At the rev-vdW-DF2 level, the band of the C-C stretch of CH3 bonded to C (mixed with the skeletal bend at C bonded to three C and Hf; one mode per cell) at the reacting site after the step O-H* + Hf(MeCp)2Me(OMe) → O-Hf(MeCp)2(OMe)* + CH4 on (101)-oriented alpha-cristobalite SiO<sub>2</sub> with 4.9 Q3 Si-OH surface sites per nm² (cell covering 1.6 square nanometres) (remark: not checked against measurements; the product may have lower forms) shows an I<sub>IR</sub> per cell (E ⊥ surface) of 0.1 km/mol. At the PBEsol level, the band of the symmetric Si-Cl stretch of Cl bonded to Si (mixed with the Ge-Si stretch of Si bonded to three Cl and Ge; one mode per cell) at the reacting site after the step SiCl2(g) + Cl* → SiCl3* (at a surface Ge atom next to Si) on Si(001)(2×1)-Cl (cell covering 2.4 square nanometres) (remark: not checked against measurements; the product may have lower forms) shows an I<sub>IR</sub> per cell (E ⊥ surface) of 18 km/mol.